First-principles data

Pb2TiSnO6 (I4mm) | DFT-r2SCAN | magnetic moment 0.00 μB/atom
NaAlSiO4 (I-4) | DFT-r2SCAN | density 2.55 g/cm³ | energy above competing phases 25 meV/atom | cohesive energy 5.91 eV/atom [measured: NaAlSiO4 (nepheline, P63): density = 2.62 g/cm³]
AuAlSiSe4 (I-4) | DFT-r2SCAN | magnetic moment 0.00 μB/atom
Sc2SbTe (P63/mmc) | r2SCAN+rVV10 | formation energy -1.28 eV/atom
CsScO2 (I-42d) | r2SCAN+rVV10 | volume 20.3 Å³/atom
ordered K0.25Na0.75Cl (Pm-3m) | DFT-r2SCAN | computed band gap 5.58 eV
aphthitalite (K1.5Na0.5SO4) | DFT-r2SCAN | electronic permittivity 2.28
SrPd2Ga (R-3m) | DFT-r2SCAN | share of sunlight that a flat surface absorbs 35 % | plasmonic quality −ε1/ε2 at 800 nm 2.18 | reflectance at 800 nm 75 % | transmittance of daylight through a film 10 nm thick 48 % | contrast of the reflectance between polarisations at 800 nm 43 points
LiYF4 (I41/a) | r2SCAN+rVV10 | formation energy -4.09 eV/atom
Mg2Rh (I4/mmm) | DFT-r2SCAN | formation energy -0.43 eV/atom
CrB-type ZrAl (Cmcm) | DFT-r2SCAN | density 5.00 g/cm³ | energy above competing phases 22 meV/atom | cohesive energy 5.16 eV/atom | states at Fermi level 0.58 per eV per atom [measured: density = 5.02 g/cm³ (X-ray density, Guinier X-ray diffraction)]
SrTl3 (Pm-3m), compare: mixture | RPBE against the same mixture | energy in RPBE above the mixture of its competing phases 0.0 meV per atom
Sn3Se2S4 (P-3m1) | DFT-r2SCAN | formation energy -0.46 eV/atom
YB2C (Pmma) | DFT-r2SCAN | density 4.54 g/cm³ | energy above competing phases 75 meV/atom | cohesive energy 6.57 eV/atom | states at Fermi level 0.24 per eV per atom
Ni5Zn7 (Pmmm) | DFT-r2SCAN | volume 11.9 Å³/atom
DyReN2 (C2/m) | DFT-r2SCAN | density 13.35 g/cm³ | energy above competing phases 62 meV/atom | states at Fermi level 0.15 per eV per atom